Relaxed structures from a DFT study of Zn at the Σ13 (510)[001] symmetric tilt grain boundary in fcc Cu

They can include metastable forms and reference structures, such as a clean host or a free molecule. Learned potentials proposed many of the starting structures, and made any amorphous part.

A bicrystal and its third vector (Cu203Zn), relaxed in r2SCAN:
204
Lattice="10.727 0 0 0 9.1162 0.0001 -0.0001 0.0004 24.3585" pbc="T T T"
Cu 2.687 0.599 0.001
Cu 6.263 0.599 0.001
Cu 9.839 0.599 0.001
Cu 0.901 4.283 0
Cu 4.474 4.283 0.001
Cu 8.051 4.282 0.001
Cu 2.687 6.123 0.001
Cu 6.263 6.122 0.001
Cu 9.839 6.122 0.001
Cu 0.899 7.959 0.001
Cu 4.475 7.959 0.001
Cu 8.051 7.959 0.001
Cu 2.687 2.711 1.158
Cu 6.262 2.711 1.159
Cu 9.84 2.711 1.159
Cu 0.9 0.909 1.522
Cu 4.475 0.909 1.522
Cu 8.051 0.91 1.521
Cu 2.687 8.117 1.774
Cu 6.263 8.117 1.774
Cu 9.839 8.117 1.774
Cu 0.9 6.392 1.905
Cu 4.475 6.392 1.905
Cu 8.051 6.391 1.905
Cu 2.687 4.802 2.25
Cu 6.262 4.802 2.252
Cu 9.839 4.802 2.252
Cu 0.9 3.071 2.756
Cu 4.474 3.071 2.755
Cu 8.051 3.072 2.754
Cu 2.687 1.21 3.162
Cu 6.263 1.21 3.162
Cu 9.839 1.21 3.162
Cu 0.899 8.513 3.495
Cu 4.475 8.512 3.495
Cu 8.051 8.513 3.495
Cu 2.687 6.783 3.816
Cu 6.262 6.783 3.816
Cu 9.839 6.783 3.816
Cu 0.9 5.113 4.12
Cu 4.474 5.113 4.12
Cu 8.05 5.113 4.119
Cu 2.687 3.377 4.464
Cu 6.262 3.377 4.462
Cu 9.839 3.377 4.462
Cu 0.899 1.584 4.842
Cu 4.475 1.584 4.842
Cu 8.05 1.584 4.841
Cu 2.687 8.913 5.225
Cu 6.262 8.913 5.224
Cu 9.838 8.913 5.224
Cu 0.899 7.159 5.603
Cu 4.474 7.159 5.603
Cu 8.05 7.159 5.601
Cu 2.687 5.421 5.936
Cu 6.262 5.42 5.934
Cu 9.838 5.42 5.934
Cu 0.899 3.691 6.239
Cu 4.475 3.691 6.239
Cu 8.05 3.69 6.236
Cu 2.687 1.952 6.572
Cu 6.262 1.953 6.571
Cu 9.838 1.953 6.571
Cu 0.899 0.199 6.949
Cu 4.474 0.199 6.949
Cu 8.05 0.199 6.948
Cu 2.686 7.529 7.332
Cu 6.263 7.529 7.33
Cu 9.837 7.529 7.33
Cu 0.897 5.735 7.711
Cu 4.476 5.735 7.711
Cu 8.05 5.733 7.706
Cu 2.686 4 8.053
Cu 6.264 3.998 8.053
Cu 9.835 3.998 8.053
Cu 0.898 2.327 8.359
Cu 4.475 2.327 8.359
Cu 8.05 2.327 8.359
Cu 2.686 0.596 8.68
Cu 6.263 0.597 8.679
Cu 9.837 0.597 8.678
Cu 0.897 7.902 9.013
Cu 4.475 7.902 9.013
Cu 8.05 7.901 9.011
Cu 2.686 6.046 9.416
Cu 6.268 6.043 9.414
Cu 9.831 6.043 9.414
Cu 0.89 4.309 9.914
Cu 4.482 4.309 9.913
Cu 8.05 4.31 9.926
Cu 2.686 2.714 10.263
Cu 6.265 2.717 10.271
Cu 9.834 2.717 10.271
Cu 0.896 0.992 10.402
Cu 4.476 0.992 10.402
Cu 8.049 0.991 10.402
Cu 2.686 8.203 10.657
Cu 6.264 8.204 10.655
Cu 9.835 8.204 10.655
Cu 0.882 6.404 11.017
Cu 4.49 6.404 11.017
Cu 8.049 6.402 11.022
Cu 2.686 1.155 12.18
Cu 6.266 1.152 12.18
Cu 9.833 1.152 12.18
Cu 0.884 2.978 12.18
Cu 4.488 2.978 12.18
Cu 8.049 2.986 12.18
Zn 2.686 4.83 12.181
Cu 6.274 4.83 12.19
Cu 9.825 4.83 12.188
Cu 0.896 8.515 12.18
Cu 4.476 8.515 12.18
Cu 8.049 8.513 12.18
Cu 0.884 6.406 13.345
Cu 4.487 6.406 13.345
Cu 8.049 6.404 13.341
Cu 2.686 8.205 13.703
Cu 6.264 8.205 13.706
Cu 9.835 8.205 13.706
Cu 0.896 0.993 13.958
Cu 4.476 0.992 13.958
Cu 8.049 0.991 13.958
Cu 2.686 2.713 14.097
Cu 6.264 2.717 14.09
Cu 9.834 2.717 14.09
Cu 0.89 4.31 14.446
Cu 4.482 4.31 14.446
Cu 8.049 4.31 14.434
Cu 2.686 6.048 14.946
Cu 6.267 6.043 14.945
Cu 9.831 6.043 14.946
Cu 0.897 7.903 15.348
Cu 4.475 7.903 15.348
Cu 8.049 7.902 15.35
Cu 2.686 0.597 15.681
Cu 6.263 0.598 15.682
Cu 9.836 0.598 15.682
Cu 0.898 2.328 16.001
Cu 4.475 2.328 16.001
Cu 8.05 2.328 16.001
Cu 2.686 4 16.307
Cu 6.264 3.998 16.307
Cu 9.835 3.999 16.307
Cu 0.897 5.736 16.65
Cu 4.475 5.736 16.65
Cu 8.05 5.734 16.654
Cu 2.686 7.53 17.03
Cu 6.262 7.529 17.03
Cu 9.837 7.529 17.03
Cu 0.898 0.2 17.411
Cu 4.474 0.2 17.411
Cu 8.05 0.2 17.413
Cu 2.686 1.953 17.788
Cu 6.262 1.954 17.789
Cu 9.838 1.954 17.789
Cu 0.899 3.692 18.121
Cu 4.474 3.692 18.121
Cu 8.05 3.691 18.124
Cu 2.686 5.421 18.424
Cu 6.262 5.421 18.426
Cu 9.838 5.421 18.426
Cu 0.899 7.159 18.757
Cu 4.474 7.159 18.757
Cu 8.05 7.159 18.759
Cu 2.687 8.913 19.136
Cu 6.262 8.913 19.136
Cu 9.838 8.914 19.136
Cu 0.899 1.585 19.519
Cu 4.475 1.585 19.518
Cu 8.05 1.585 19.519
Cu 2.687 3.378 19.897
Cu 6.262 3.378 19.898
Cu 9.838 3.378 19.898
Cu 0.899 5.113 20.24
Cu 4.474 5.113 20.24
Cu 8.05 5.113 20.241
Cu 2.687 6.783 20.544
Cu 6.262 6.784 20.545
Cu 9.838 6.784 20.545
Cu 0.899 8.513 20.865
Cu 4.474 8.513 20.865
Cu 8.05 8.513 20.866
Cu 2.687 1.211 21.198
Cu 6.263 1.211 21.198
Cu 9.838 1.211 21.198
Cu 0.9 3.072 21.605
Cu 4.474 3.072 21.605
Cu 8.05 3.073 21.607
Cu 2.687 4.803 22.11
Cu 6.262 4.803 22.109
Cu 9.839 4.803 22.109
Cu 0.899 6.393 22.455
Cu 4.475 6.393 22.455
Cu 8.051 6.392 22.456
Cu 2.687 8.118 22.586
Cu 6.263 8.118 22.586
Cu 9.838 8.118 22.586
Cu 0.899 0.91 22.839
Cu 4.475 0.91 22.838
Cu 8.051 0.911 22.839
Cu 2.688 2.711 23.202
Cu 6.262 2.712 23.202
Cu 9.839 2.712 23.202

A bicrystal and its third vector (Cu67Zn), relaxed in r2SCAN:
68
Lattice="3.5757 0 0 0 9.1162 -0.0002 0 -0.0005 24.3859" pbc="T T T"
Cu 2.685 0.603 0.001
Cu 0.897 4.285 0.004
Cu 2.685 6.126 0.001
Cu 0.897 7.963 0.001
Cu 2.685 2.715 1.158
Cu 0.897 0.914 1.521
Cu 2.685 8.121 1.774
Cu 0.897 6.396 1.905
Cu 2.685 4.806 2.251
Cu 0.897 3.076 2.754
Cu 2.685 1.214 3.161
Cu 0.897 8.516 3.495
Cu 2.685 6.786 3.815
Cu 0.897 5.116 4.121
Cu 2.685 3.38 4.462
Cu 0.897 1.587 4.842
Cu 2.685 8.917 5.223
Cu 0.897 7.163 5.602
Cu 2.685 5.423 5.934
Cu 0.897 3.693 6.238
Cu 2.685 1.955 6.573
Cu 0.897 0.202 6.949
Cu 2.685 7.534 7.327
Cu 0.897 5.739 7.706
Cu 2.685 4 8.051
Cu 0.897 2.326 8.363
Cu 2.685 0.596 8.68
Cu 0.897 7.905 9.012
Cu 2.685 6.053 9.408
Cu 0.897 4.312 9.908
Cu 2.685 2.709 10.269
Cu 0.897 0.988 10.408
Cu 2.685 8.21 10.662
Cu 0.897 6.413 11.021
Cu 2.685 1.151 12.194
Cu 0.897 2.961 12.195
Zn 2.685 4.83 12.188
Cu 0.897 8.518 12.194
Cu 0.897 6.41 13.365
Cu 2.685 8.208 13.726
Cu 0.897 0.988 13.98
Cu 2.685 2.709 14.12
Cu 0.897 4.311 14.481
Cu 2.685 6.053 14.98
Cu 0.897 7.904 15.375
Cu 2.685 0.595 15.708
Cu 0.897 2.326 16.026
Cu 2.685 4 16.337
Cu 0.897 5.738 16.682
Cu 2.685 7.533 17.06
Cu 0.897 0.201 17.439
Cu 2.685 1.954 17.815
Cu 0.897 3.692 18.15
Cu 2.685 5.423 18.454
Cu 0.897 7.162 18.786
Cu 2.685 8.916 19.165
Cu 0.897 1.587 19.546
Cu 2.685 3.38 19.926
Cu 0.897 5.115 20.268
Cu 2.685 6.786 20.572
Cu 0.897 8.515 20.893
Cu 2.685 1.213 21.226
Cu 0.897 3.075 21.634
Cu 2.685 4.806 22.137
Cu 0.897 6.395 22.483
Cu 2.685 8.12 22.614
Cu 0.897 0.913 22.866
Cu 2.685 2.715 23.23
